Simulation summary

| formula | symmetry | system | theory | remark | result |
|---|---|---|---|---|---|
| reaction Ir(MeCp)(cod)* → Ir(cod)* + (MeCp)* on Ir(211) precovered with 7.7 NH per nm² | - | 1.82 nm² cell, cod: 1,5-cyclooctadiene | r2SCAN+rVV10//rev-vdW-DF2 | the same calculation in rev-vdW-DF2 missed its lab check on clean surfaces' barriers | transition-state energy relative to the adsorbed reactant 0.30 eV |
| α-cristobalite SiO2(101) with 4.9 NH2 per 100 Å² | - | etch step (*O)3Si(NH2) + HF(g) → (*O)3SiF + NH3(g) (HF replacing NH2, with a neighbouring group of the surface as the proton's relay), 1.63 nm² cell | RPBE//r2SCAN+rVV10 | r2SCAN+rVV10 missed its lab check on barriers; the surface is metastable, as it has a lower form | activation energy from the adsorbed state 1.45 eV; transition-state energy relative to the separated reactants 1.02 eV; energy barrier for the back reaction from the adsorbed product complex 1.92 eV |
| Zr–N bond cleavage in ZrF3-NH2 (a cluster model of an oxidized zirconium nitride surface) by HF2⁻ in aqueous solution | - | 3 further explicit waters, etchant at 1 mol/L, a path on which the metal first binds the new group | r2SCAN-D4/SMD//B3LYP-D4 | this method missed its lab check; the metal has fewer neighbors than in many solids, so may react far more easily than its film; the metal may hold too few waters; ωB97M-V's barriers on metals are below measured ones | Gibbs free energy barrier at 25 °C (largest rise from the reactants or any preceding minimum) 40.4 kJ/mol; lg(k/s⁻¹) per bond from Eyring theory at 25 °C and c(etchant) = 1 mol/L 5.7 |
| uncovered (110) face of tungsten | - | band of the C-H stretch of CH3 bonded to N (the lower in wavenumber of 2 such; 2 modes per cell) at the reacting site after the step SiMe3(NMe2) → SiMe3* + NMe2*, 1.1 nm² cell | r2SCAN+rVV10 | the product may have lower forms | ⟨d⟩ of the stretching bonds 1.103 Å; k∥ (Cartesian, interatomic, along the bond) 26.1 eV/Å² |
| the aqueous oxidation of the Ge-Ge bond of GeH2(GeH3)-GeH3 (a cluster model of germanium) by H2O2 with F⁻ | - | 3 further explicit waters, etchant at 1 mol/L, its parts already together, one-step oxidation | LC-ωPBE-D3(BJ)/SMD//B3LYP-D4 | this method missed its lab check | Gibbs energy barrier ΔG‡ from separated reactants, Ge-Ge and O-O rupture with 2 Ge-O bonds formed and H transfer, 25 °C 191.7 kJ/mol |
| uncharged 180° domain wall in an SnS-type monolayer of Sn2STe (Sn and S above, Sn and Te below) | - | started on a row with an upper metal, two walls per 10 cells | DFT (LDA) | not checked against measurements; the wall may be at a saddle, and functionals differ widely | domain wall formation energy (< 0 when stripe domains are lower in energy) 30.54 meV/Å; wDW from the steepest inter-row gradient 7.5 Å; ratio of the peak polar displacement between domain walls to that of the monodomain layer 1.03 |
| vapor-phase conversion of ScBr3 and Al(C2H5)3 into Sc(C2H5)Br2 and Al(C2H5)2Br by exchange of ligands | - | - | PW6B95-D3(BJ)//ωB97X-D3(BJ) | not checked against measurements | enthalpy change from reactants to products at 298 K 18.4 kJ/mol |
| rhombohedral AlF3 | - | Sc_Al defect | r2SCAN with HSE06 band edges | less sure for a partly filled d or f shell; the host's gap may be too narrow | acceptor ionization energy (-/0) 10.18 eV; trap depth Ec − Et (-/0) 0.34 eV |
| triclinic Ge4SeS3 | P-1, #2 | Re_Ge defect, an ordered alloy, on the 2i site with 2 S + 1 Se neighbours at a mean 2.48 Å | DD-RSH-CAM | - | PL FWHM (300 K, electron capture, initial charge 0) 0.25 eV |
| amorphous In-Ga-Zn oxide (In:Ga:Zn = 2:1:3) | - | O atom (bonded to 3 In; 3.62 Å from the defect) at interstitial H (charge +1; as a hydroxyl; nearest metals In at 2.5 Å, In at 2.6 Å, Ga at 2.6 Å, Zn at 2.7 Å and In at 2.7 Å) | HSE06 on r2SCAN geometries | such values missed their lab check; a learned potential made the glass | nuclear quadrupole coupling constant C_Q of ¹⁷O 5.67 MHz |
| w-AlN | - | H_i-Zr_Al complex, charge -1, Cs symmetry | DFT-r2SCAN | - | mean H–Al distance (defect H to 2 Al neighbours) 1.770 Å; net spin magnetic moment 1 Bohr magnetons |
| amorphous In-Ga-O with In:Ga = 2:1 | - | Ga atom (bonded to 4 O; 3.78 Å from the defect) at an O vacancy (charge +2; the missing O was bonded to 4 In; nearest metals In at 2.3 Å, In at 2.4 Å, In at 2.5 Å, In at 2.8 Å and In at 3.0 Å) | DFT-r2SCAN | such values missed their lab check; a learned potential made the glass | ⁷¹Ga quadrupole coupling constant (C_Q) -9.8 MHz; quadrupolar asymmetry parameter ηQ 0.81 |
| protonolysis channel of the gas-phase Ta(CH3)3Cl2 + CH3C(O)OH reaction leading to Ta(CH3C(O)O)(CH3)2Cl2 + CH4 | - | - | ωB97M-V//ωB97X-D3(BJ) | - | Eckart κ(T) for the highest transition state at T = 100 °C 0.86; Eckart κ(T) for the highest transition state at T = 200 °C 0.86; Eckart κ(T) for the highest transition state at T = 300 °C 0.87; Eckart κ(T) for the highest transition state at T = 400 °C 0.88 |
| A-type La2O3 | - | N_O defect, net spin 2 μB at charge +3 and 1 μB at charge +2 | DD-r2SCAN | one charge is never the lowest (negative U); such barriers missed their lab check, and real ones can be far lower | Marcus barrier height for electron trapping at the defect with charge +3 1.27 eV |
| clean (10-10)-oriented GaN surface | - | surface N atom (bonded to 3 Ga, and to Si of the adsorbate; level with the adsorbate-free surface's top heavy atom) beside reacted SiH4 (split into SiH3 (on N) and H (on Ga)), coverage 1.01 per nm² | PBEsol ΔSCF on r2SCAN+rVV10 geometries | its lab check passed, but had no case like this; other products may be lower | N 1s core-level binding energy (CLBE, from the surface's pre-adsorption vacuum level, aligned to one measured peak) 402.63 eV; ΔBE(N 1s) vs. the substrate peak 0.55 eV |
| reaction cyclo[CH2CH2CH2CHCH2CH2CHCH]* → cod* + H* on Al/Cu-terminated θ-CuAl2(101) | - | cod: 1,5-cyclooctadiene | harmonic transition-state theory on r2SCAN+rVV10//rev-vdW-DF2 | the same calculation in rev-vdW-DF2 missed its lab check on barriers; the barrier may be too low, as DFT didn't follow the whole path | decadic logarithm of the forward rate coefficient in s⁻¹ at 200 °C -0.4; decadic logarithm of the forward rate coefficient in s⁻¹ at 300 °C 2.0; decadic logarithm of the forward rate coefficient in s⁻¹ at 400 °C 3.7; log10(k_rev/s⁻¹) at 300 °C, per site at unit coverages 5.9 |